Within HSE06 ΔSCF on r2SCAN+rVV10 geometries, a surface Hf atom (bonded to 6 O, and to F of the adsorbate; 1.0 Å below the adsorbate-free surface's top heavy atom; one of 2 alike) beside the adsorbed product of the step MoF6 → MoF5* + F* on bare monoclinic HfO2(-111) (coverage 0.76 per nm²) (remark: its lab check passed, but had no case like this; the product may have lower forms; less sure for a transition metal in a compound) is found to have a Hf 4f7/2 CLS relative to the substrate component of 0.49 eV.

Within DD-PBE0 on r2SCAN geometries, amorphous SiBCN with 8% H and one added K atom (charge state q = +1, arithmetic mean over cells) (remark: not checked against measurements; the glass is a bond-switching model; the guest binds to a flaw of the glass in some cells) is found to have an E<sub>m</sub> for migration 10 Å away from the lowest-energy site of 1.44 eV.

Within HISS, H_i near the a-Al<sub>2</sub>O<sub>3</sub>/a-In<sub>3</sub>GaZn<sub>2</sub>O<sub>8</sub> interface (within amorphous Al<sub>2</sub>O<sub>3</sub>, 5.8 Å off interface 1, attached to 1 O in charge state q = +1, to 2 Al in charge state q = -1) (remark: one site in one model; its depth differs with its charge; the same calculation in HSE06 missed its lab check) is found to have an effective U for charge state 0 of -3.34 eV.

Within optB88-vdW//rev-vdW-DF2, the reaction Al(Me-amd)Cl2* → AlCl2* + Me-amd* on Al/Rh-terminated RhAl(110) (Me-amd: N,N'-dimethylacetamidinate) (remark: the same calculation in rev-vdW-DF2 missed its lab check; the top lies below the separated reactants or products) is found to have an activation energy (E<sub>a</sub>) relative to the adsorbed reactant state of 0.14 eV and an E<sub>a</sub>,app (from the gas-phase reactant) of -1.72 eV.

The reaction NH2* + CF3C2H4SH → C3H4F3S* + NH3 on a-Si<sub>3</sub>N<sub>4</sub> surface bearing 4.3 NH<sub>2</sub> groups and 4.3 NH groups per nm² (supercell area 1.16 nm², p<sub>gas</sub> = 10 Pa) was studied in transition-state theory on r2SCAN+rVV10 (remark: this method missed its lab check on sticking probabilities; its edge-sharing tetrahedra may be unusually reactive; one patch of a glass that a learned potential made; the slab has a lower form), where its Arrhenius activation energy for reaction from the adsorbed state (250 °C) equals 1.00 eV, its log10(A / s⁻¹) for the reaction from the adsorbed state at 250 °C equals 11.7, its log10 of the rate constant from the adsorbed state in s⁻¹ at 250 °C equals 2.0, its log10 of the backward rate constant (s⁻¹) at 250 °C equals 1.1 and its log10 γ (γ = reaction probability per collision) at 250 °C equals -8.9.

The reaction SiH2* → SiH* + H* (decomposition of an adsorbed fragment; the group's H moves to a surface Si atom that is bonded to its site) bridging neighbouring atoms of two dimers in one row (Si and Si) on otherwise clean Si(001)-2×1, with one C atom just under the site (2.36 nm² cell) was studied in r2SCAN+rVV10 (remark: a state with two lone dangling bonds may have a lower, spin-polarized form), where its change in zero-point energy on reaction equals -0.02 eV.

Within rev-vdW-DF2, Cr adsorbed on free-standing single-layer 2H-WSe<sub>2</sub> is found to have a most stable charge state for E<sub>F</sub> at midgap of 0.00 e.

the gas-phase dissociative electron attachment e⁻ + SiH3SiH → SiH + SiH3⁻ was studied in r2SCAN-D4//ωB97X-D3(BJ) (remark: not checked against measurements), where its thermodynamic threshold (T = 0 K) equals 1.21 eV.

Within r2SCAN on r2SCAN+rVV10 geometries, an Al atom (in CH3AlCl; bonded to C and Cl, and to 2 N of the surface) of the adsorbed product of the step N-H* + AlMe2Cl → N-AlMeCl* + CH4 on AlN(10-10), with one NH2 on each top Al and one H on each top N (coverage 1.08 per nm²) (remark: the product may have lower forms) is found to have an atoms-in-molecules (AIM) charge on Al in the ground state of 2.36 e, a QTAIM charge of Al in the presence of the core hole, including the hole's charge of 2.53 e and an increase in the adsorbate's Bader electron population with the core hole (an overestimate of the charge transfer) of 0.40.

the gas-phase reaction Ti(C5Me5)Et3 → Ti(C5Me5)HEt2 + C2H4 was studied in transition-state theory on ωB97M-V//PBE0-D3(BJ) (remark: not checked against measurements), where its decadic logarithm of k∞ in s⁻¹ at a temperature of 200 °C equals -2.1, its decadic logarithm of k∞ in s⁻¹ at a temperature of 300 °C equals 0.6 and its decadic logarithm of k∞ in s⁻¹ at a temperature of 400 °C equals 2.4.

Zr-O bond breaking by H<sub>2</sub>SO<sub>4</sub>(aq) in ZrO<sub>2</sub> modeled as a Zr(OH)<sub>3</sub>-OZr(OH)<sub>3</sub> cluster (3 extra explicit H2O, [preassociated etchant] = 1 M, via initial coordination of the entering group to the metal) was studied in ωB97M-V/C-PCM//B3LYP-D4 (remark: this method missed its lab check; includes the metal's uptake of water; the metal may hold too few waters; forms with a further bridge, which can be much lower, were left out), where its relative Gibbs energy of the pre-reactive complex (25 °C, separated reactants as zero) equals -143.5 kJ/mol, its Gibbs free energy of the first transition state (Zr-O bond formation) relative to the separated reactants at 25 °C equals -119.2 kJ/mol, its ΔG of the first intermediate (bond unbroken, new non-aqua ligand on the metal) vs. separated reactants at 25 °C equals -208.3 kJ/mol, its Gibbs energy of the 2nd intermediate with respect to the infinitely separated reactants at 25 °C (bond retained, new group other than water coordinated to the metal) equals -149.9 kJ/mol, its ΔG(TS3, Zr–O cleavage) vs. separated reactants at 25 °C equals -139.9 kJ/mol and its Gibbs free energy of the product complex relative to the separated reactants at 25 °C equals -131.0 kJ/mol.

Within r2SCAN+rVV10//rev-vdW-DF2, the surface reaction PH<sub>2</sub>(ads) → PH(ads) + H(ads) on the Mo/N-terminated (001) plane of β-Mo<sub>2</sub>N (remark: not checked against measurements; the program warned about an electronic state) is found to have a reaction energy with each species adsorbed separately of -1.17 eV.

Within r2SCAN on r2SCAN+rVV10 geometries, an O atom (in a molecule with no bond to the surface; bonded to H and C; accepting an H bond from O, donating an H bond to O) of intact adsorbed BuOH on amorphous SiO<sub>2</sub> bearing 4.1 OH groups per square nanometer (surface concentration Γ = 0.69 nm⁻²) (remark: one small patch, and a learned potential made the glass; the surface is metastable, as it has a lower form) is found to have an atoms-in-molecules (AIM) charge on O in the ground state of -1.21 e, a QTAIM charge of O in the presence of the core hole, including the hole's charge of -0.92 e and an increase in the adsorbate's Bader electron population with the core hole (an overestimate of the charge transfer) of 0.12.

CH2CHC adsorbed on Si-terminated C54-TiSi2(111) was studied in r2SCAN+rVV10//rev-vdW-DF2 (remark: the same calculation in rev-vdW-DF2 missed its lab check), where its formation energy with CH<sub>4</sub>(g) and H<sub>2</sub>(g) as reference states equals 3.76 eV.

Within RPBE on rescaled rev-vdW-DF2 geometries, a subsurface B interstitial at the Mo(321) stepped surface (B areal density 1.8 nm⁻², energetically preferred site in the top 2.15 Å of the solid) (remark: the same calculation in rev-vdW-DF2 missed its lab check on pure metals) is found to have a formation energy of absorbed B from gas-phase BH<sub>3</sub> with 3/2 H<sub>2</sub>(g) as by-product (negative means exothermic) of -0.05 eV and an energy with respect to surface-adsorbed B of 0.95 eV.

Within scalar-relativistic r2SCAN, a neutral Xe atom interacting with a neutral Os atom in vacuum (lowest-lying state found, measured from the free-atom dissociation limit) (remark: not checked against measurements; lacks spin-orbit coupling, which matters here) is found to have an interaction energy at a separation of 2 Å of 4.830 eV, an interaction energy at a separation of 2.2 Å of 2.161 eV, an interaction energy at a separation of 2.4 Å of 0.938 eV, an interaction energy at a separation of 2.6 Å of 0.342 eV, an interaction energy at a separation of 2.8 Å of 0.090 eV and an interaction energy at a separation of 3 Å of -0.011 eV.

Within HSE06, S<sub>N</sub> in sinoite (disilicon dinitride oxide) (remark: the host's gap may be too narrow; this method missed its lab check) is found to have a (+/−) level relative to the valence band maximum of 4.61 eV, a (+/−) level's depth below the conduction band minimum of 1.98 eV, a (−/3−) level relative to the valence band maximum of 5.57 eV and a (−/3−) level's depth below the conduction band minimum of 1.03 eV.

w-GaN:La with La at 25% of cation sites (no applied stress, one SQS realization with cell contents Ga<sub>36</sub>La<sub>12</sub>N<sub>48</sub>) was studied in PBEsol (remark: not checked against measurements), where its thickness-mode electromechanical coupling coefficient kt² equals 3.2 %.

Within ωB97M-V//ωB97X-D3(BJ), the gas-phase dissociative electron attachment e⁻ + Zn(OEt) → Zn + OEt⁻ (remark: not checked against measurements) is found to have a thermodynamic threshold (T = 0 K) of -0.48 eV.

Al(N(CH3)2)Cp adsorbed on Al-terminated γ-TiAl(110) was studied in r2SCAN+rVV10//rev-vdW-DF2 (remark: the same calculation in rev-vdW-DF2 missed its lab check; the slab's lower magnetic state isn't used), where its energy of formation from Al(s), CH<sub>4</sub>(g), NH<sub>3</sub>(g) and H<sub>2</sub>(g) equals 6.20 eV.

Within DD-r2SCAN, Cd<sub>i</sub> in diamond cubic elemental silicon (Fd-3m, #227) (total magnetization (μB): 1 for q = +1, 0 for q = 0, metastable minimum for q = 0) (remark: one charge is never the lowest (negative U)) is found to have a (+/0) level relative to the valence band maximum of 0.87 eV and a (+/0) level's depth below the conduction band minimum of 0.28 eV.

Within r2SCAN+rVV10//rev-vdW-DF2, the reaction SiIOCH3* → SiOCH3* + I* on Si-terminated NbSi2(10-12) (remark: not checked against measurements; the surface itself rearranges) is found to have a reaction energy with each species adsorbed separately of -0.98 eV.

A C atom (bonded to H, C and N, and to Co of the surface; one of 2 alike) of intact adsorbed pyrrole on clean Co(0001) surface (surface concentration Γ = 1.19 nm⁻²) was studied in r2SCAN ΔSCF on r2SCAN+rVV10 geometries (remark: not checked against measurements), where its core-level C 1s binding-energy shift (relative to C bonded to H, N and C in gaseous pyrrole, after adding the adsorbate-free surface's work function) equals -0.47 eV, its initial-state part of the C 1s shift (relative to C bonded to H, N and C in gaseous pyrrole, after adding the adsorbate-free surface's work function) equals 2.65 eV and its final-state (screening) part of the C 1s shift (relative to C bonded to H, N and C in gaseous pyrrole, after adding the adsorbate-free surface's work function) equals -3.12 eV.

Within CCSD(T)//ωB97X-D3(BJ), the gas-phase dissociative ionization e⁻ + TiF3 → TiF2⁺ + F + 2 e⁻ (remark: not checked against measurements) is found to have a thermodynamic threshold (T = 0 K) of 14.35 eV.